Q: What does hybrid DFT (HSE06) give for YbFe2Ge2 in I4/mmm (spins alternating (001) planes)?
A: The total magnetic moment per atom is 0.00 μB/atom.

Task: estimate the HSE12s result for HfPtGe in No. 62.
Answer: atomic volume 16.7 Å³/atom

Q: What does HSE06+D3(BJ) give for HfNbSnS6 in No. 149?
A: The calculated energy band gap is 0.00 eV.

Task: estimate the PET-OMat-S (machine-learned potential) result for Pb7Se6Te in C2/m (remark: without LO-TO splitting).
Answer: highest Γ-point phonon frequency 135 cm-1

Q: What does DFT (r2SCAN) give for TaMoAuAl5 in No. 25?
A: The atomic volume is 15.5 Å³/atom.

Task: estimate the vdW-DF-C09 result for LiNbIrTl in No. 216 (in the LiNbIrAl lattice).
Answer: directionally averaged hole effective mass (harmonic mean) 0.235 m_0, Voigt–Reuss–Hill shear modulus 81.62 GPa, Hill-averaged Young's modulus 222.9 GPa, single-crystal elastic constant C11 335.5 GPa and single-crystal elastic constant C12 247.1 GPa

Q: What does r²SCAN+rVV10 give for Nb3VCr2Co2 in No. 42?
A: The atomic volume is 13.7 Å³/atom.

Q: What does hybrid DFT (HSE06) give for NaMnAsO4 in No. 82 (spin spiral, turn angle 120°)?
A: The calculated energy band gap is 3.49 eV.

Q: What does PET-MAD-S 1.6 (machine-learned potential) give for TiRuRhAl in No. 216 (under biaxial strain of +1.2% in the (110) plane)?
A: The E_strain is 4.410 meV per atom and the mean in-plane stress (negative in compression) is 4.148 GPa.

Task: estimate the rev-vdW-DF2 result for Ag2N2C2SO in No. 6.
Answer: compression modulus 15 GPa

Task: estimate the MACE-MPA-0 (machine-learned potential) result for NbW6Al in P4/mmm.
Answer: wavenumber of the lowest-lying optical phonon at the Brillouin zone centre (negative if imaginary) 107.1 cm-1

Q: What does vdW-DF2 give for Pt2AgAuGa4 in Pm?
A: The mean density of states in a window of roughly ±0.2 eV centred on EF is 0.272 states/eV per atom.